Ce5AgSn3 (P63/mcm)
functional: r2SCAN
Sn local moment: -0.11 μ_B